Crystal	Symmetry	Method	Bulk modulus B [GPa]
KAg2PCl6	R3	PET-MAD-S 1.6 (machine-learned potential)	9